First-principles data

H-Si(111) surface with each top Si atom singly terminated, etch step (*Si)GeF3 + HF(g) → *SiH + GeF4(g) (HF breaking the last Ge-Si back bond), simulation cell of 1.15 nm² / transition-state theory on r2SCAN+rVV10 (remark: this method missed its lab check on barriers; a lower path may exist) / log10 of the rate of crossing the barrier in s⁻¹ (from the gas at 1 Torr, per free site, 25 °C) -23.4 / log10 of the rate of crossing the barrier in s⁻¹ (from the gas at 1 Torr, per free site, 250 °C) -12.2 / log10 of the rate of crossing the barrier in s⁻¹ (from the gas at 1 Torr, per free site, 600 °C) -6.1 / log10 of the rate constant of crossing the barrier in s⁻¹ (from the adsorbed state, 25 °C) -19.5 / log10 of the rate constant of crossing the barrier in s⁻¹ (from the adsorbed state, 250 °C) -6.2 / log10 of the rate constant of crossing the barrier in s⁻¹ (from the adsorbed state, 600 °C) 1.0
hydroxylated α-cristobalite SiO$_{2}$(101) (4.9 OH/nm², single silanols), etch step (*O)3Si(OCH3) + HF(g) → (*O)2SiF(OCH3) + *OH (HF breaking the Si-O back bond), simulation cell of 1.63 nm² / transition-state theory on RPBE//r2SCAN+rVV10 (remark: r2SCAN+rVV10 missed its lab check on barriers) / log10 of the rate of crossing the barrier in s⁻¹ (from the gas at 1 Torr, per free site, 250 °C) -9.5 / log10 of the rate of crossing the barrier in s⁻¹ (from the gas at 1 Torr, per free site, 600 °C) -4.7 / log10 of the rate constant of crossing the barrier in s⁻¹ (from the adsorbed state, 25 °C) -14.5 / log10 of the rate constant of crossing the barrier in s⁻¹ (from the adsorbed state, 250 °C) -2.9 / log10 of the rate constant of crossing the barrier in s⁻¹ (from the adsorbed state, 600 °C) 3.3